{"compound": "TiCr2Mn3", "space_group": "P4/mmm, tetragonal", "method": "DFT-r2SCAN", "electric field gradient V_zz at Ti [×10²¹ V/m²]": 2.02, "Ti-site field-gradient asymmetry parameter": 0.00, "magnitude of the Ti quadrupole coupling constant [MHz]": 12.1, "highest zero-field quadrupole resonance frequency of the Ti nuclei [MHz]": 2.58, "electric field gradient V_zz at Cr [×10²¹ V/m²]": -0.90, "Cr-site field-gradient asymmetry parameter": 0.00}
{"compound": "Hg2ZnS3", "space_group": "Cmc21, orthorhombic", "method": "DFT-r2SCAN", "hole effective mass along [100] [m₀]": 0.70, "hole effective mass along [010] [m₀]": 0.82, "hole mass parallel to the c-axis [m₀]": 1.4}
{"compound": "Zr2Zn2C", "space_group": "R-3m, rhombohedral", "method": "DFT-r2SCAN", "imaginary dielectric function ε_2 (interband only) at 3 eV": 15, "imaginary dielectric function ε_2 (interband only) at 5 eV": 6.6}
{"compound": "MgRhSi", "space_group": "P4/nmm", "method": "DFT-r2SCAN", "theoretical energy band gap [eV]": 0.00}
{"compound": "Nb4Mo3Re", "space_group": "Pmmm", "method": "DFT-r2SCAN", "reflectance at a wavelength of 450 nm [%]": 55, "reflectance at a wavelength of 550 nm [%]": 53, "reflectance at a wavelength of 633 nm [%]": 56, "reflectance at a wavelength of 650 nm [%]": 57}
{"compound": "LaMg2Ni3", "space_group": "P6/mmm, hexagonal", "method": "DFT-r2SCAN", "DOS at E_F [per eV per atom]": 0.40}
{"compound": "MgMn4O8", "space_group": "R-3m, rhombohedral", "method": "r2SCAN+U", "theoretical smallest direct band-gap energy E_g,dir [eV]": 1.88}
{"compound": "LiAgPb2F6", "space_group": "R-3, rhombohedral", "method": "r2SCAN shifted to the HSE06 gap+SOC", "ordinary-ray index of refraction at a wavelength of 589 nm": 1.80, "RI at 589 nm (along c)": 1.85}
{"compound": "Ba2GdRuO6", "space_group": "Fm-3m", "method": "DFT-r2SCAN", "n-type DOS effective mass [m₀]": 1.4, "N_c at 300 K [cm^-3]": 4.1e+19, "energy separation to the next conduction band of the same spin [eV]": 0.54, "hole effective mass [m₀]": 2.4, "hole DOS effective mass [m₀]": 3.2, "valence band effective density of states N_v at 300 K [cm^-3]": 1.4e+20}
{"compound": "Ti2As", "space_group": "I4/mmm, tetragonal", "method": "DFT-r2SCAN", "bulk modulus [GPa]": 144}
{"compound": "K2TcBr4Cl2", "space_group": "C2/m, monoclinic", "method": "DFT-HSE06", "theoretical smallest direct band-gap energy E_g,dir [eV]": 2.77}
{"compound": "LaMg14Al", "space_group": "P-6m2, hexagonal", "method": "DFT-r2SCAN", "ρλ product along the least favorable axis [×10⁻¹⁶ Ω m²]": 30.5}
{"compound": "NaLaCdCl6", "space_group": "P-31c, trigonal", "method": "r2SCAN+rVV10", "mean atomic volume [Å³ per atom]": 27.5}
{"compound": "AuAlSe2", "space_group": "Ibam", "method": "r2SCAN+rVV10 shifted to the HSE06 gap", "long-wavelength limit of the optical refractive index n_∞": 2.64, "high-frequency dielectric constant": 6.98, "RI at 589 nm": 2.90, "long-wavelength birefringence": 0.206, "birefringence Δn at 589 nm": 0.429, "threshold energy for direct absorption of 1 per micrometer [eV]": 2.28}
{"compound": "Ag3PdBr2Cl6", "space_group": "C2/m, monoclinic", "method": "DFT-r2SCAN", "formation energy from the elements [eV per atom]": -0.53}
{"compound": "CoRh4Ge2", "space_group": "R-3m", "method": "DFT-r2SCAN", "ρλ product along the least favorable axis [×10⁻¹⁶ Ω m²]": 42.2}
{"compound": "Sr2RhIr3Sb4", "space_group": "P-4m2, tetragonal", "method": "DFT-r2SCAN", "ρλ product along the least favorable axis [×10⁻¹⁶ Ω m²]": 121, "degree of transport spin polarisation [%]": 7}
{"compound": "alpha-magnesium silver antimonide", "method": "DFT-r2SCAN", "energy separation ΔE to the next valence band [eV]": 0.52}
{"compound": "Cs2NbCl5F", "space_group": "I4mm, tetragonal", "method": "r2SCAN+rVV10", "nearest-neighbour bond length d(Nb–F) [angstrom]": 1.90, "nearest-neighbour bond length d(Nb–Cl) [angstrom]": 2.40, "nearest-neighbour bond length d(Cs–Cl) [angstrom]": 3.57}
{"compound": "K2CuCl3F", "space_group": "Amm2", "method": "DFT-HSE06", "highest Cu on-site moment magnitude within atom-centered spheres [μ_B]": 0.66}
{"compound": "CoTcO4Br", "space_group": "P-1, triclinic", "method": "r2SCAN+U+rVV10 shifted to the HSE06 gap", "long-wavelength limit of the optical refractive index n_∞": 2.26, "high-frequency dielectric constant": 5.12, "RI at 589 nm": 2.56, "long-wavelength birefringence": 0.071, "birefringence Δn at 589 nm": 0.215, "threshold energy for direct absorption of 1 per micrometer [eV]": 2.19}
{"compound": "CoNiPt", "space_group": "Imm2", "method": "DFT-r2SCAN", "bare conduction-electron plasma energy E_p [eV]": 6.05, "smallest principal Drude plasma energy ħω_p [eV]": 5.42, "−ε′/ε″ (633 nm)": 0.47, "solar absorptivity of the opaque material [%]": 29, "T_vis of a 10 nm film [%]": 16, "hyperbolic bandwidth [eV]": 0.00}
{"compound": "Co2PdAl3", "space_group": "P4/mmm, tetragonal", "method": "DFT-r2SCAN", "magnetic moment per atom [μ_B/atom]": 0.00}
{"compound": "BeAm2Si2O7", "space_group": "P-421m, tetragonal", "method": "r2SCAN shifted to the HSE06 gap", "theoretical absorption onset relative to the band gap [eV]": 0.35, "threshold energy for direct absorption of 10 per micrometer [eV]": 2.78, "direct-transition absorption coefficient α(589 nm) [per μm]": 1.6, "theoretical maximum power conversion efficiency of a 0.5 μm thick solar cell from direct absorption [%]": 19.7}
{"compound": "Mo2CrSi", "space_group": "P42/mmc, tetragonal", "method": "DFT-r2SCAN", "absorption cross section per unit volume of a small sphere in water from 400 to 700 nm [μm²/μm³]": 9.7, "absorption cross section per unit volume of a small sphere in water from 700 to 1350 nm [μm²/μm³]": 3.9}
{"compound": "phenakite (beryllium silicate)", "method": "DFT-r2SCAN", "mean Bader effective charge Q_B of Be [e]": 1.77, "mean Bader effective charge Q_B of Si [e]": 3.33, "mean Bader effective charge Q_B of O [e]": -1.72}
{"compound": "HgPbP14", "space_group": "Pnma, orthorhombic", "method": "DFT-r2SCAN", "conduction-band effective mass [m₀]": 1.10}
{"compound": "CrMn3Ni12", "space_group": "P4/mmm, tetragonal", "method": "DFT-r2SCAN", "intraband plasma frequency [eV]": 4.36, "RMS Fermi velocity [×10⁵ m/s]": 3.84, "product of resistivity and mean free path [×10⁻¹⁶ Ω m²]": 11.4, "lowest plasma frequency ω_p [eV]": 4.07, "max. plasma freq. [eV]": 4.50, "ρλ product along the best axis [×10⁻¹⁶ Ω m²]": 10.4}
{"compound": "K6SnBr8", "space_group": "R-3, rhombohedral", "method": "r2SCAN+rVV10", "mean atomic volume [Å³ per atom]": 34.3}
{"compound": "Rb2SrPuO6", "space_group": "Fm-3m", "method": "r2SCAN shifted to the HSE06 gap+SOC", "long-wavelength limit of the optical refractive index n_∞": 1.99, "high-frequency dielectric constant": 3.96, "RI at 589 nm": 2.13, "threshold energy for direct absorption of 1 per micrometer [eV]": 2.24, "theoretical absorption onset relative to the band gap [eV]": 0.01, "threshold energy for direct absorption of 10 per micrometer [eV]": 3.95}
{"compound": "LiRuF4", "space_group": "P21/c, monoclinic", "method": "r2SCAN shifted to the HSE06 gap", "threshold energy for direct absorption of 1 per micrometer [eV]": 2.86, "theoretical absorption onset relative to the band gap [eV]": 0.03, "threshold energy for direct absorption of 10 per micrometer [eV]": 2.90, "direct-transition absorption coefficient α(589 nm) [per μm]": 0.00, "theoretical maximum power conversion efficiency of a 0.5 μm thick solar cell from direct absorption [%]": 5.9}
{"compound": "Sc3I7Br", "space_group": "P3m1, trigonal", "method": "r2SCAN+rVV10", "theoretical band gap in the presence of spin-orbit coupling [eV]": 0.00}